DFT results

When Ca on Zr's site next to a vacancy of O in monoclinic ZrO2 (P21/c) (charge 0, on the O site with 3 Zr at 2.05 to 2.16 Å, atom: Zr with 6 O at 2.03 to 2.16 Å, 2.3 Å from the defect) is calculated with PBEsol ΔSCF on r²SCAN geometries (remark: such values missed their lab check, which had only other elements), the ΔEB(Zr 3d) relative to the perfect crystal is 0.19 eV.